DFT results

Calculations on the gas-phase dissociative electron attachment e⁻ + Y(iPr-fmd)3 → Y(iPr-fmd)2 + iPr-fmd⁻ (iPr-fmd: N,N'-diisopropylformamidinato) with PBE0-D3(BJ)//ωB97X-D3(BJ) (remark: not checked against measurements) yield a thermodynamic threshold (T = 0 K) of 3.25 eV. Calculations on the reactant complex of the gas-phase reaction MoO2(acac)2 + C6H5OH → MoO(OC6H5)(acac)2(OH) (singlet; second reactant: a molecular model of a phenolic hydroxyl; surface modeled: an oxidised carbon mask, or a resist; acac: acetylacetonate) with ωB97M-V//ωB97X-D3(BJ) (remark: not checked against measurements) yield a 298 K enthalpy referenced to the isolated reactants of -52.6 kJ/mol. Calculations on a C atom (in C3H8O2V; bonded to 3 H and C; one of 2 alike) of the adsorbed product of the step O-VO(OiPr)2* → O-VHO(OiPr)* + Me2C=O (earlier: VO(OiPr)3 binds at O-H and loses OiPr as iPrOH) on (101)-oriented α-cristobalite SiO2 with a single-silanol surface concentration of 4.9 × 10¹⁴ cm⁻² (θ = 0.61 nm⁻²) with r2SCAN ΔSCF on r2SCAN+rVV10 geometries (remark: its lab check passed, but had no case like this; the product may have lower forms) yield a binding energy Eb of the carbon 1s level with respect to the vacuum level of the surface without adsorbates (calibrated to one measured line) of 290.28 eV. Calculations on a germanium–boron defect pair (Ge_{Si}–B_{C}) in 4H-silicon carbide (4H polytype, charge -1, on the C site with 4 Si at 1.89 Å and the Si site with 4 C at 1.89 to 1.90 Å, atom: Si with 1 B at 1.90 Å and 3 C at 1.90 to 1.91 Å, 1.9 Å from the defect) with PBEsol ΔSCF on r2SCAN geometries (remark: such values missed their lab check; the frozen core may make Si's shifts 10 to 20% too large) yield a Si 2p binding energy shift with respect to the corresponding site in the pristine bulk of -1.12 eV and a Si 2p binding energy minus its site-averaged value in the defect-free lattice of -1.10 eV. With r2SCAN on HSE06 geometries, we obtain for a titanium–hafnium defect pair (Ti_{Al}–Hf_{Al}) in aluminum nitride (AlN) (spin-3/2 center with charge -1 and roughly C1 symmetry) (remark: the ground state is unsure) a total net spin on aluminum atoms of 0.36 electrons, a total net spin on hafnium atoms of 0.48 electrons, a total net spin on nitrogen atoms of 0.55 electrons and a total net spin on titanium atoms of 1.61 electrons. Calculations on a Ga atom (bonded to 4 O; 2.61 Å from the defect) at an O vacancy (charge +2; the missing O was bonded to 3 In and 1 Ga; nearest metals In at 2.2 Å, In at 2.3 Å, In at 2.5 Å, Ga at 2.6 Å and Ga at 3.1 Å) in amorphous In-Ga-Zn oxide (In:Ga:Zn = 2:1:3) with DFT (r2SCAN) (remark: such values missed their lab check; a learned potential made the glass) yield a quadrupole interaction constant C_Q of the ⁷¹Ga nucleus of -11.9 MHz and an asymmetry parameter of the nuclear quadrupole interaction of 0.55. Calculations on a bilayer of GaSe-type Ga2SSe (S-Ga-Ga-Se from the bottom) on GaS midway between AbbA BaaB and AbbA CbbC stacking (sites lettered from the bottom, anions in capitals, strained to a common lattice) with rev-vdW-DF2 (remark: not checked against measurements; sensitive to the choice of valence shells) yield an energy relative to AbbA BaaB stacking of 12.85 meV per unit cell and an interlayer gap Δz between the interfacial atomic planes of 3.234 Å. With DFT (r2SCAN), we obtain for an iridium substitutional on cerium in ceria (cerium dioxide) (remark: this charge state isn't settled) a net atomic charge of Ir from Bader analysis, defect charge state 0 of 1.81 e, a net atomic charge of Ir from Bader analysis, defect charge state -1 of 1.56 e and a net atomic charge of Ir from Bader analysis, defect charge state -3 of 0.87 e. With DFT (r2SCAN), we obtain for C on N's site next to P on Si's site in Si2N2O (space group Cmc21) (in its lowest form at each charge) (remark: not checked against measurements) a lowest eigenvalue of the elastic dipole tensor in charge state 0 (positive for lattice expansion) of -4.0 eV, an intermediate eigenvalue of the elastic dipole tensor in charge state 0 (positive for lattice expansion) of -0.1 eV and a maximum eigenvalue of the elastic dipole tensor Pij for q = 0 (positive = expansive) of 1.7 eV. Calculations on Ga on Al's site next to a vacancy of O in α-Al2O3 (space group R-3c) (net spin 1 μB at charge +1 and 0 μB at charge 0) with HSE06 + one-dimensional multiphonon theory (remark: one charge is never the lowest (negative U); such values missed their lab check badly, and real capture can be far faster) yield a σp (direct multiphonon, 300 K, q = 0) of 1.3e-19 cm², a σp (direct multiphonon, 150 K, q = 0) of 5e-20 cm², a σp (direct multiphonon, 450 K, q = 0) of 3.5e-19 cm², a nonradiative hole capture coefficient at room temperature, direct multiphonon emission, for a centre initially in charge state 0 of 1e-12 cm³/s and an apparent activation energy Eσ for hole capture at charge 0, from the cross-section near 300 K of 0.05 eV. Calculations on gold on a lattice site in germanium (Ge) (at the measured lattice, charge 0, spin 1/2, about Cs symmetry, nucleus: Ge with 4 Ge at 2.45 Å, 4.0 Å from the atom with the most spin, mean of 2 alike) with hybrid DFT (HSE06) (remark: sensitive to the k-mesh; rough, as it's sensitive to the k-mesh; the isotropic part lacks core polarization) yield a smallest-magnitude principal value of the ⁷³Ge hyperfine tensor of -4.29 MHz, a ⁷³Ge principal hyperfine coupling constant of intermediate magnitude of -4.53 MHz and a largest-magnitude principal value of the ⁷³Ge hyperfine tensor of -11.0 MHz. With hybrid DFT (HSE06), we obtain for a silicon–silicon defect pair (Si_{Ga}–Si_{Ga}) in gallium(III) phosphide (GaP) (ground-state structure at each charge state q) (remark: not checked against measurements) a lowest eigenvalue of the elastic dipole tensor in charge state 0 (positive for lattice expansion) of -6.6 eV, an intermediate eigenvalue of the elastic dipole tensor in charge state 0 (positive for lattice expansion) of -4.8 eV and a maximum eigenvalue of the elastic dipole tensor Pij for q = 0 (positive = expansive) of 1.2 eV. Calculations on H diffusion along the Σ3(112)[1-10] symmetric tilt GB in bcc Mo with DFT (PBEsol) (remark: the same calculation in r2SCAN missed its lab check) yield a segregation energy, E_seg, with respect to the most stable bulk site in Mo (negative for attraction) of -0.59 eV. Calculations on the etch step (*N)2SiF2 + HF(g) + HF(g) → (*N)SiF3 + *NH + HF(g) (HF breaking the Si-N back bond, with a second HF as the proton's relay; once the site has reacted with 1 HF) on NH2/NH-terminated β-Si3N4(10-10) (4.5 NH2/nm², 4.5 NH/nm²) (simulation box with 1.32 nm² in-plane area) with HSE06-D3(BJ)//r2SCAN+rVV10 (remark: not checked against measurements) yield a reaction energy from separated reactants to separated products of -1.05 eV, an energy of the adsorbed products relative to the separated reactants of -1.55 eV and a desorption energy of the gas-phase product of 0.50 eV. With r2SCAN-D4//ωB97X-D3(BJ), we obtain for the pre-reaction complex of the gas-phase ligand exchange AlH(CH3)2 + TiCl4 → AlH(CH3)Cl + Ti(CH3)Cl3 (S = 0) (remark: not checked against measurements) a 298 K enthalpy referenced to the isolated reactants of -83.3 kJ/mol. With HSE06+D3(BJ)//r2SCAN+rVV10, we obtain for a cluster of 2 manganese atoms on a bare (10-10)-oriented wurtzite ZnO substrate (most stable structure located, not reacted with the substrate) (remark: the same calculation in r2SCAN+rVV10 missed its lab check; the intact adatom is only metastable; the program warned about an electronic state) an Eb/n relative to isolated adatoms (positive = attractive) of 0.16 eV and a reaction energy for cluster(N) → cluster(N−1) + isolated adatom, all adsorbed of 0.32 eV.